DFT results

Calculations on the gas-phase reaction As(NEt2)3 → AsH(NEt2)2 + EtN=CHMe with CCSD(T)//PBE0-D3(BJ) (remark: not checked against measurements) yield a ΔH‡ (298 K), one step of 303.9 kJ mol⁻¹. Calculations on a (001)-oriented rock-salt MgO/BeO superlattice (alternating 4 and 2 cation planes, zero stress) with HSE06 on r²SCAN+rVV10 geometries (remark: not checked against measurements; the rock-salt cell is probably only metastable) yield a ΔE vs. 0.667 rocksalt MgO + 0.333 wurtzite BeO of 263.0 meV per formula unit. With transition-state theory on HSE06-D3(BJ)//r²SCAN+rVV10, we obtain for the reaction [C4H10O3P]H* + Hf(NMe2)4 → [C4H10O3P]Hf(NMe2)3* + HNMe2 (Hf(NMe2)4 = tetrakis(dimethylamido)hafnium) at a full inhibitor layer of butylphosphonic acid (bound by BuPO3H2 + OH* → PC4H10O3* + H2O; 3.4 per nm²) on a-TiO2 slab with 4.1 surface OH per nm² (surface cell area 1.46 nm², p = 10 Pa) (remark: not checked against measurements; from a constrained structure, not a true saddle; one patch of a glass that a learned potential made; the separated products may be too high; with estimated vibrations) a log10 of net reaction events per site per second at 150 °C, disregarding competing reactions of 4.1, a log10 of net reaction events per site per second at 250 °C, disregarding competing reactions of 3.6 and a log10 of net reaction events per site per second at 350 °C, disregarding competing reactions of 2.1. Calculations on the reaction O-AlMe2* + H2O2 → O-AlMe(OMe)* + H2O (oxidant's insertion; following O-H* + AlMe3 → O-AlMe2* + CH4; the grafted Al is bonded to one O and one OH of the surface) on hydroxylated alpha-Al2O3 (0001) surface with 15.3 bridging OH groups per square nanometre (surface supercell of 1.37 nm²) with transition-state theory on ωB97M-V//r²SCAN+rVV10 (remark: not checked against measurements) yield a common logarithm of the barrier-crossing frequency per free site, in s⁻¹, from the gas at 1 Torr and 100 °C of -0.9, a common logarithm of the barrier-crossing frequency per free site, in s⁻¹, from the gas at 1 Torr and 200 °C of -0.5, a common logarithm of the barrier-crossing frequency per free site, in s⁻¹, from the gas at 1 Torr and 300 °C of -0.1, a common logarithm of the barrier-crossing frequency per free site, in s⁻¹, from the gas at 1 Torr and 400 °C of 0.1, a log₁₀ of the first-order rate constant for reaction from the adsorbed state, in s⁻¹, at 100 °C of 2.1 and a log₁₀ of the first-order rate constant for reaction from the adsorbed state, in s⁻¹, at 200 °C of 4.5. Calculations on the dissociation of adsorbed Ta(HCl)NCl2 to adsorbed TaNCl2 and HCl on N-terminated ε-TaN(10-11) with harmonic transition-state theory on optB88-vdW//rev-vdW-DF2 (remark: the same calculation in rev-vdW-DF2 missed its lab check on barriers; freeing the products takes more than this barrier; no saddle was found on the path; a reactant or product has no intact minimum) yield a log10 of the rate constant of the forward reaction in s⁻¹ at 200 °C of 12.9, a log10 of the rate constant of the forward reaction in s⁻¹ at 300 °C of 13.0 and a log10 of the rate constant of the forward reaction in s⁻¹ at 400 °C of 13.1. With ωB97M-V//ωB97X-D3(BJ), we obtain for the removal of one fluorine atom from an isolated GaF3(C2H4) molecule to leave GaF2(C2H4) (remark: not checked against measurements) a bond cleavage energy at 0 K of 5.28 eV. With transition-state theory on rev-vdW-DF2//r²SCAN+rVV10, we obtain for the reaction O-H* + HfCp(OMe)3 → O-Hf(C5H5)(OMe)2* + MeOH (HfCp(OMe)3 = (cyclopentadienyl)trimethoxohafnium) on β-Si3N4(0001) with 6.0 OH and 6.0 NH per nm² (1.50 nm² cell, gas at 10 Pa) (remark: not checked against measurements; the slab has a lower form) an Arrhenius activation energy for desorption of the gaseous product at 250 °C of 0.46 eV and a log10[k_des(product) (s⁻¹)] at 250 °C of 13.0. Calculations on substitutional N at the O site in amorphous InGaZnO4 (charge 0, bonds r(Ga–N) = 1.87 Å and 1.91 Å, r(Zn–N) = 1.97 Å) with DFT-r2SCAN (remark: a learned potential made the glass) yield a Bader charge q_Bader of that N of -1.21 e. With DFT-r2SCAN, we obtain for an O atom (bonded to 4 In at 2.12 to 2.41 Å) in amorphous InGaZnO_x (In/Ga/Zn molar ratio 3/1/1) (melt-quench model no. 2, without defects) (remark: such values missed their lab check; a learned potential made the glass) a NQCC C_Q for ¹⁷O of 3.24 MHz and an electric-field-gradient (EFG) asymmetry η of 0.36. Calculations on the recoil ejection of SiH from the surface of Si(110) with a monolayer of H in on-top sites (one per top-layer Si) (kick 25° from the outward normal at a random open azimuth to the group SiH as a whole, which has 3 Si-Si bonds to the surface and whose Si lies 1.22 Å below the highest atom, 1.25 nm² cell at 0 K) with DFT-r2SCAN (remark: this method missed its lab check on differences between elements' cohesive energies) yield a ΔE for removal of neutral SiH to infinity (all atoms frozen) of 7.30 eV. Calculations on the (111) intrinsic stacking fault in cubic gold (#225) with LDA on r²SCAN geometries yield a fault energy per unit area of 33.2 mJ/m². With DFT-r2SCAN, we obtain for an O atom (neighbours In at 2.13 Å (which has 5 O), In at 2.24 Å (5 O), In at 2.29 Å (5 O), In at 2.52 Å (6 O); 2.71 Å from the defect) at an O vacancy (charge +2; the missing O was bonded to 3 In; nearest metals In at 2.2 Å, In at 2.4 Å, In at 2.6 Å, In at 3.2 Å and In at 3.6 Å) in amorphous In2O3 (remark: such values missed their lab check; a learned potential made the glass) a NQCC C_Q for ¹⁷O of -3.41 MHz and an electric-field-gradient (EFG) asymmetry η of 0.83. Calculations on the gas-phase ion-pair formation e⁻ + Si(O)MeF → Si(O)Me⁺ + F⁻ + e⁻ with r²SCAN-D4//ωB97X-D3(BJ) (remark: not checked against measurements) yield a minimum energy thermochemically required for the reaction at 0 K of 11.27 eV. With DFT-r2SCAN, we obtain for a Si dangling bond (three Si back bonds) near the interface of La-doped HfO2/SiO2/Si(001) (0.7 Å into the Si from interface 1, the upper (001) face of Si against SiO2, Fermi level at the VBM of Si, against H2 molecules) (remark: one site in one model; not checked against measurements) a formation energy starting from the H-saturated site, charge state q = +1 of 1.14 eV, a formation energy starting from the H-saturated site, charge state q = 0 of 1.02 eV and a formation energy starting from the H-saturated site, charge state q = -1 of 1.64 eV. Calculations on the etch reaction CuCl2(s) + HCOOH(g) → CuCl(HCOO)(g) + HCl(g) of crystalline CuCl2 (C2/m) with r²SCAN+rVV10 yield an overall ΔE per removed atom of 2.07 eV. Calculations on the gas-phase ligand exchange Co(tmeda)Cl2 + AlH3 → CoH(tmeda)Cl + AlH2Cl (tmeda: tetramethylethylenediamine) with ωB97M-V//ωB97X-D3(BJ) (remark: not checked against measurements) yield a ΔH_rxn at 298 K of 17.7 kJ mol⁻¹, a reaction Gibbs energy ΔrG at 100 °C and 1 bar of 8.2 kJ mol⁻¹, a reaction Gibbs energy ΔrG at 200 °C and 1 bar of 5.2 kJ mol⁻¹, a reaction Gibbs energy ΔrG at 300 °C and 1 bar of 2.1 kJ mol⁻¹ and a reaction Gibbs energy ΔrG at 400 °C and 1 bar of -1.0 kJ mol⁻¹. With rev-vdW-DF2, we obtain for an Al(111) substrate with a pseudomorphic Re coating (remark: the same calculation in r2SCAN+rVV10 missed its lab check on wetting) an energy per atom to add ML 1, referenced to strain-free bulk metal (negative if wetting) of 1.09 eV, a formation energy per atom of monolayer 2 relative to the unstrained bulk metal of -0.44 eV, a formation energy per atom of monolayer 3 relative to the unstrained bulk metal of 0.30 eV, a first-monolayer wetting energy per unit area relative to the bulk metal (negative = wetting) of 2.46 J/m², an energy released per atom on forming the first monolayer from free gas-phase atoms (positive if exothermic) of 7.00 eV and an energy per atom to bury the first monolayer beneath the top substrate layer of -1.08 eV. Calculations on the reaction Si-H + CH3OH → Si-OCH3 + H2 of one molecule with one Si-H bond in Si44N62H26 supercell representing amorphous SiN:H with 20 at% H (for a single site chosen for its low-energy product, bond length 1.49 Å, the Si under attack bound to 1 H and 3 N and the departing H to 1 Si) with PBE0-D3(BJ) on r²SCAN+rVV10 geometries (remark: the same calculation in r2SCAN+rVV10 missed its lab check on reaction energies; the glass is a bond-switching model) yield an energy change on reaction (starting from the free gas and the empty glass, by-product lost to the gas phase, negative if energetically favoured) of -1.44 eV. With RPBE on rescaled rev-vdW-DF2 geometries, we obtain for outward diffusion of H at the Al-terminated γ-TiAl(110) surface (indices of the four-atom cell, 1.5 H atoms/nm², from its most stable site up to 2.15 Å deep to that on the surface) (remark: not checked against measurements) an overall electronic energy barrier (w/o ZPVE) of 0.44 eV. Calculations on the gas-phase dissociative ionization e⁻ + C4H2 → CHCC + CH⁺ + 2 e⁻ (parent molecule: butadiyne) with CCSD(T)//ωB97X-D3(BJ) yield a minimum energy thermochemically required for the reaction at 0 K of 19.32 eV. Calculations on ReBr2⁺ → ReBr⁺ + Br (gas phase) with ωB97M-V//ωB97X-D3(BJ) (remark: not checked against measurements) yield a dissociation energy (T = 0 K) of 2.92 eV. Calculations on gaseous SeCl(NH2)⁻ (doublet, in loosely held pieces, anion of: amidochloroselenium) with ωB97X-D3(BJ) yield a distance between Se and Cl of 4.577 angstrom and a distance between Se and N of 1.764 angstrom. With transition-state theory on ωB97M-V//r²SCAN+rVV10, we obtain for the reaction C6H11O* + H2 → C6H12O + H* at a full inhibitor layer of 3-hexyne (bound by hexyne + H* → C6H11*; 3.0 per nm²) on hydroxylated m-ZrO2(-111) with 4.5 bridging OH/nm² (surface cell area 1.33 nm², p = 10 Pa) (remark: r2SCAN+rVV10 missed its lab check on layers' densities and losses) an Arrhenius activation energy for desorption of the gaseous product at 250 °C of 1.04 eV and a log10[k_des(product) (s⁻¹)] at 250 °C of 9.3. Calculations on the reaction O-H* + HfCp(NMe2)3 → O-Hf(C5H5)(NMe2)2* + HNMe2 (HfCp(NMe2)3 = (cyclopentadienyl)tris(dimethylamido)hafnium) at a full inhibitor layer of butyltrihydroxysilane (bound by Si(nBu)(OH)3 + OH* → SiC4H11O3* + H2O; 4.2 per nm²) on a-HfO2 slab with 6.7 surface OH per nm² (surface cell area 1.19 nm², p = 10 Pa) with transition-state theory on optB88-vdW//r²SCAN+rVV10 (remark: not checked against measurements; from a constrained structure, not a true saddle; one patch of a glass that a learned potential made; the reference layer relaxed to a lower form; with estimated vibrations) yield a log10 of the surface reaction rate constant relative to the adsorbed state, k in s⁻¹, T = 250 °C of -61.9. With r²SCAN molecular dynamics, we obtain for one impact of a neutral 14 eV Ar atom on graphite(0001) (incident at 45° from the normal, on a line that passes 1.90 Å from C at the top and 0.92 Å from C at the top, slab at 0 K, depths below the host's highest atom, negative above it) (remark: one trajectory, not a mean) an Ek(projectile) at t = 1.3 fs of 14.03 eV, an Ek(projectile) at t = 9.2 fs of 13.91 eV, an Ek(projectile) at t = 17.2 fs of 13.28 eV, an Ek(projectile) at t = 25.5 fs of 11.22 eV, an Ek(projectile) at t = 35 fs of 7.60 eV and an Ek(projectile) at t = 46.4 fs of 6.02 eV. Calculations on FE KNbO3 (tetragonal, P4mm, (001) orientation) between the Rh-terminated faces of two RhAl(001) electrodes shorted together (17 cation layers, NbO2-terminated, CsCl-type RhAl strained to match the film, abrupt interfaces, single domain) with r²SCAN+rVV10 (remark: this method missed its lab check; the electrode is strained by up to 5.6%; sensitive to the k-mesh; carriers spilled into the film in r2SCAN+rVV10, so barriers and fields reflect a pinned band edge, not the interface; includes any change in the interface's bonding) yield a change in the interfacial barrier EC − EF on ferroelectric switching (P away from minus toward the electrode) of 0.37 eV, an electron barrier change ΔΦn upon switching, scaled to the thick-film limit (polarization away from the electrode minus toward it) of 0.46 eV and a λ_eff of the electrode/film interface of 0.054 angstrom. With optB88-vdW//rev-vdW-DF2, we obtain for an adsorbed acac layer on Al/Ir-terminated IrAl(110) (1.02 nm² cell, acac: acetylacetonate) (remark: not checked against measurements) a coverage-dependent average formation energy per adsorbate, θ = 1.0 nm⁻², relative to CH4, H2O and H2 in the gas phase of 3.75 eV, a coverage-dependent average formation energy per adsorbate, θ = 2.0 nm⁻², relative to CH4, H2O and H2 in the gas phase of 3.65 eV and a coverage-dependent average formation energy per adsorbate, θ = 4.9 nm⁻², relative to CH4, H2O and H2 in the gas phase of 4.56 eV. Calculations on the conversion of Al(N(CH3)2)2 and RuF5 into Al(N(CH3)2)2F and RuF4 (all adsorbed) on the aluminum-terminated (100) face of RuAl with r²SCAN+rVV10//rev-vdW-DF2 (remark: this method puts whole depositions too far uphill) yield a ΔE_rxn (species adsorbed separately) of -2.99 eV. With r²SCAN+rVV10, we obtain for a wurtzite-phase AlN (0001) layer between two grounded W-terminated WN (0001) contacts (8-cation-layer film, WN (NiAs structure) strained to the film lattice, abrupt monodomain model, polarization pointing from the first layer to the last) (remark: not checked against measurements) a layer-resolved density of states at EF for cation layer 7 of 0.0070 per eV per cation and a layer-resolved density of states at EF for cation layer 8 of 0.046 per eV per cation. Calculations on an inhibitor layer of 1-hexyne (bound by BuCCH → C6H9* + ½ H2) on clean Mo(110) (supercell area of 1.54 nm²) with RPBE//r²SCAN+rVV10 (remark: r2SCAN+rVV10 missed its lab check on layers' densities and losses) yield a reaction energy per additional molecule on increasing the coverage from 0 to 0.7 nm⁻² of -2.33 eV, a reaction energy per additional molecule on increasing the coverage from 0.7 to 1.3 nm⁻² of -2.46 eV, a reaction energy per additional molecule on increasing the coverage from 1.3 to 2 nm⁻² of -2.25 eV, a reaction energy per additional molecule on increasing the coverage from 2 to 2.6 nm⁻² of -1.87 eV, a reaction energy per additional molecule on increasing the coverage from 2.6 to 3.3 nm⁻² of -1.96 eV and a reaction energy per additional molecule on increasing the coverage from 3.3 to 3.9 nm⁻² of -1.65 eV. Calculations on one triplet O2 molecule in amorphous SiO2 of ordinary density, built by bond switching (at one cell's lowest site, centred 2.81 Å from the nearest atom of the undisturbed glass, closest contact O to O 2.87 Å, at rest) with r²SCAN+rVV10 (remark: the glass is a bond-switching model; the search can miss sites where the gas takes an electron or reacts; a structure isn't fully relaxed) yield a rigid-host harmonic ω_max of the guest of 1640 cm-1, a guest harm. vib. freq. (2nd highest, glass fixed) of 140 cm-1, a 3rd highest harmonic vibrational wavenumber of the guest in the rigid glass of 110 cm-1, an ω_harm of the guest (4th highest mode, fixed host) of 100 cm-1, an ω_harm of the guest (5th highest mode, fixed host) of 70 cm-1 and an ω_harm of the guest (6th highest mode, fixed host) of 50 cm-1. With r²SCAN+rVV10, we obtain for Al on free-standing graphene with an N_4 divacancy (N substituting rim carbons) (remark: not checked against measurements; the atom falls into the opening, which then holds it; leaving the opening costs more) a through-sheet diffusion barrier from where the atom lands of 0.00 eV.